DFT results

At the WC level, the tantalum molybdenum tungsten nitride Ta$_{4}$MoW$_{3}$N$_{4}$ in I4mm, no. 107 (remark: doubtful: it includes the strain energy of another functional's geometry) shows an energy of mixing from TaMoN and TaWN in the P4/nmm structure of -0.884 meV/atom.